When Al₅P₃As₂ (Imm2) is calculated with r2SCAN (remark: doubtful), the electron effective mass is 0.33 electron masses.
When LiBSnO₄ (I-4) is calculated with optPBE-vdW, the electron effective mass is 0.57 electron masses.
When the lutetium yttrium bismuth oxide Lu₂YBiO₆ (R3) is calculated with PBEsol, the electron effective mass is 1.28 electron masses.
When Ga₃Al₂P₄As (R3m) is calculated with HSE06, the electron effective mass is 0.34 electron masses.
We ran optB86b-vdW on PtZnGe₄N₄ (P4₂/mcm) and found that its electron effective mass is 0.35 electron masses.
We ran r²SCAN+rVV10 on C₂BrNO (P-1) and found that its electron effective mass is 4.44 electron masses.
When the magnesium mercury sulfide MgHgS₂ (P3m1) is calculated with PBEsol, the electron effective mass is 0.10 electron masses.
We ran r2SCAN on the calcium indium aluminum telluride CaInAlTe₄ (P4/nbm) and found that its electron effective mass is 0.22 electron masses.
When Rb₂K₂SeS (Pmn2₁) is calculated with HSE12s, the electron effective mass is 0.30 electron masses.
We ran PBEsol on cubic K₂GeF₆ and found that its electron effective mass is 0.68 electron masses.
We ran r²SCAN+D3(BJ) on AlPGeS (P3m1) and found that its electron effective mass is 0.49 electron masses.
When the lithium cadmium aluminum selenide LiCd₂AlSe₄ (I-42m) is calculated with r2SCAN, the electron effective mass is 0.18 electron masses.
When the scandium indium nitride ScInN₂ (Pmma) is calculated with rev-vdW-DF2, the electron effective mass is 0.24 electron masses.
When MgGeO₃ (Pmma) is calculated with r²SCAN+D3(BJ), the electron effective mass is 0.34 electron masses.
When the calcium indium oxide CaIn₂O₄ (Cmcm) is calculated with BLYP, the electron effective mass is 0.21 electron masses.
When Rb2CdCl2Br2 (I4/mmm) is calculated with WC, the electron effective mass is 0.46 electron masses.
We ran MS1 on GeIBr₂ (C2/m) (remark: doubtful) and found that its electron effective mass is 1.21 electron masses.
We ran PBEsol on Be₂Zn₂Te₃S (Cm) and found that its electron effective mass is 0.23 electron masses.
We ran r2SCAN on ZnB₂GeO₆ (R-3) and found that its electron effective mass is 0.60 electron masses.
We ran MVS on Cd₅S₃Te₂ (C2) and found that its electron effective mass is 0.17 electron masses.
We ran PBEsol on In₅AlP₂As₄ (R3) and found that its electron effective mass is 0.03 electron masses.
When the indium niobium fluoride InNbF₆ (Fm-3m) is calculated with PBEsol (remark: doubtful), the electron effective mass is 6.19 electron masses.
When Cd₃Zn₃S₂Te₄ (Cm) is calculated with r²SCAN+D3(BJ)-ATM, the electron effective mass is 0.13 electron masses.
We ran TM on Mg₃AsClI₂ (Pm) and found that its electron effective mass is 0.28 electron masses.
When Cd₃Mg₃S₄Se₂ (P3m1) is calculated with PBEsol, the electron effective mass is 0.17 electron masses.
When CsCdSbCl₆ (P312) is calculated with v2-sregTM (remark: doubtful), the electron effective mass is 1.24 electron masses.
We ran LAK on CsRbKIrBr₆ (F-43m) and found that its electron effective mass is 0.66 electron masses.
When Ga₂Al₄Sb₃As₃ (Pmm2) is calculated with revTPSS, the electron effective mass is 0.15 electron masses.
When Ba2CaTe3 (P-3m1) is calculated with HSE06, the electron effective mass is 0.37 electron masses.
We ran SCAN on the magnesium zinc selenide MgZn₄Se₅ (I-4m2) and found that its electron effective mass is 0.14 electron masses.
We ran r²SCAN+D3(BJ) on RbTaOI3Br (P1) (remark: doubtful) and found that its electron effective mass is 1.80 electron masses.
When MgGeN₂ (P3m1) is calculated with AM05 (remark: doubtful: the gap is so narrow that the bands may be inverted), the electron effective mass is 0.12 electron masses.